Computed values

According to PBEsol, tetragonal HfCo2Ni2Ga3 in P-4m2, #115 has an average DOS within approximately ±0.4 eV of the Fermi level of 0.708 states/eV per atom.

At the vdW-DF-C09 level, an ultrathin sheet of monoclinic Cu2HfSe3 in P2_1/m, #11 (1 layer) shows an ionization potential of 5.0 eV.

According to r²SCAN, tetragonal BaAuIn3 in I4mm, #107 has a lattice constant a of 4.802 Å, a lattice constant c of 12.09 Å, a ρ_calc of 8.087 g/cm3, an average nearest-neighbor distance of 2.955 Å and a closest atom–atom distance of 2.742 Å.

At the r2SCAN+D3(BJ) level, the (010) surface of monoclinic Ca2AgCu2 in C2/c, #15 (5.6 Å film) shows a computed electronic band gap of 0.0 eV.

According to r2SCAN+rVV10+SOC, Ti substituting for Y in Y2ScAlN4 in C2/m (1 in 8) (remark: doubtful: it includes the strain energy of another functional's geometry) has an energy of substitution of -0.1 eV.

At the HSE06 level, the (111) surface of cubic VRu3 in Pm-3m, #221 (6.5 Å film) shows a work function φ of 4.8 eV.

According to HSE12+SOC, the (11-20) surface of KNaHg2Br6 in R-3 (7.1 Å film) has an E_vac − E_CBM of 3.6 eV.

According to M08-SO, InAl4P4Sb in Imm2 has a computed electronic band gap of 2.4 eV.

According to HSEsol, the (001) surface of triclinic CdHg2SeO6 in P-1, #2 (13.9 Å film) has an ionization potential of 8.4 eV.

At the PBEsol level, the (010) surface of orthorhombic Rh6NiAl5 in Cmmm, #65 (18.8 Å film) shows an average DOS within approximately ±0.2 eV of the Fermi level of 0.666 states/eV per atom, a spin polarisation in the vicinity of the Fermi level of -35.18 % and a maximum spin magnetic moment on a single atom of 0.617 μ_B.

At the TASK level, a (110) film of ZrPd2In (about 7 Å thick) shows a work function φ of 3.8 eV.

At the HSE12 level, the (010) surface of monoclinic CaV2O6 in C2/c, #15 (9.8 Å film) shows an E_vac − E_CBM of 3.9 eV.